Calculated properties

Compound, Symmetry, System, measured, Theory, Remark, Result
ScSbSe3, R3m, Sn on Sb's site, -, HSE06, -, charge-state transition level (0/-) referenced to the VBM 0.01 eV; charge-state transition level (0/-) under the CBM 1.23 eV
Ga4AlSb5, R3m, interstitial H, -, DD-RSH-CAM, -, charge-state transition level (+/-) referenced to the VBM 0.32 eV; charge-state transition level (+/-) under the CBM 0.75 eV
rhombohedral LaAlO₃, R3̄c, complex formed by a calcium-on-lanthanum substitution and an aluminum vacancy defect, -, HSE06, the host may rearrange around Ca_La–v_Al(0); a level of Ca_La–v_Al may be missing, charge-state transition level (0/4-) referenced to the VBM 1.44 eV; charge-state transition level (0/4-) under the CBM 4.02 eV
a-LaSiO (atomic ratio La:Si:O = 18.2:18.2:63.6), -, "copper at an interstitial site, site-to-site average", -, HSE06, this method failed its lab check; a learned potential made the glass, charge-state transition level (+/-) referenced to the VBM 4.47 eV; charge-state transition level (+/-) under the CBM 1.36 eV
diamond (C), -, substitutional bismuth, -, r²SCAN with HSE06 band edges, -, charge-state transition level (+/0) referenced to the VBM 4.45 eV; charge-state transition level (+/0) under the CBM 0.86 eV; charge-state transition level (0/-) referenced to the VBM 5.22 eV; charge-state transition level (0/-) under the CBM 0.08 eV
ZnInGaO₄, R3m, hafnium-on-gallium substitution, -, r²SCAN with HSE06 band edges, further charges may be stable, charge-state transition level (+/0) referenced to the VBM 2.98 eV
Al₆Ge₅, R3̄c, "germanium vacancy defect, 18e site (0.35, 0, 0.25)", -, HSE06, -, charge-state transition level (3-/4-) referenced to the VBM 0.67 eV; charge-state transition level (3-/4-) under the CBM 0.16 eV
zinc-blende GaAs, F4̄3m, carbon-on-gallium substitution, "GaAs (F-43m): defect level below the conduction band 5.9 meV (for C, donor, Ga site), defect level below the conduction band 0.006 eV (for C, simple donor), defect level above the valence band 28 meV (for C, acceptor); GaAs (zincblende, F-43m): defect level above the valence band 0.026 eV (for C, acceptor)", HSE06, -, charge-state transition level (+/0) referenced to the VBM 1.02 eV; charge-state transition level (+/0) under the CBM 0.33 eV; charge-state transition level (0/-) referenced to the VBM 1.34 eV; charge-state transition level (0/-) under the CBM 0.01 eV
2H-MoS₂, P6₃/mmc, titanium-on-molybdenum substitution, -, r²SCAN+rVV10 with HSE06 band edges, -, charge-state transition level (-/2-) referenced to the VBM 0.81 eV; charge-state transition level (-/2-) under the CBM 0.67 eV
Sn₂TeSe₆, C2/m, native selenium interstitial, -, HSE06, further charges may be stable, charge-state transition level (2+/0) referenced to the VBM 0.32 eV; charge-state transition level (2+/0) under the CBM 0.27 eV
AlTaO₄, I4₁md, tungsten-on-tantalum substitution, -, DD-RSH-CAM, -, charge-state transition level (0/-) referenced to the VBM 4.25 eV; charge-state transition level (0/-) under the CBM 1.30 eV
Ruddlesden–Popper Sr3Ti2O7, I4/mmm, Al on Ti's site, -, r²SCAN with HSE06 band edges, -, charge-state transition level (+/0) referenced to the VBM 0.64 eV
Ba4Bi2O, I4mm, interstitial H, -, r²SCAN+rVV10 with HSE06 band edges, -, charge-state transition level (+/-) referenced to the VBM 0.36 eV
monoclinic WO3, P21/c, interstitial W, -, r²SCAN with HSE06 band edges, further charges may be stable, charge-state transition level (6+/5+) referenced to the VBM 2.75 eV; charge-state transition level (6+/5+) under the CBM 0.15 eV; charge-state transition level (5+/4+) referenced to the VBM 2.79 eV; charge-state transition level (5+/4+) under the CBM 0.11 eV; charge-state transition level (4+/3+) referenced to the VBM 2.83 eV; charge-state transition level (4+/3+) under the CBM 0.07 eV
CaSeO₄, I4₁/a, sulfur-on-oxygen substitution, -, r²SCAN with HSE06 band edges, -, charge-state transition level (4+/3+) referenced to the VBM 1.50 eV; charge-state transition level (4+/3+) under the CBM 4.28 eV
β-SiB₃, -, "aluminum-on-silicon substitution, Wyck. 8h, x/a = 0, y/b = 0.15, z/c = 0.0", -, HSE06, -, charge-state transition level (+/0) referenced to the VBM 0.26 eV; charge-state transition level (+/0) under the CBM 1.92 eV; charge-state transition level (0/-) referenced to the VBM 1.03 eV; charge-state transition level (0/-) under the CBM 1.15 eV